First-principles data

## interstitial H in amorphous In-Ga-Zn oxide (In:Ga:Zn = 10:1:1)
HISS results
remark: a learned potential made the glass; not checked against measurements; some of its traps are shallow in r2SCAN, and may ionise in a larger cell
standard deviation among samples of the (+1/-1) adiabatic transition level, each charge's most stable site: 0.08 eV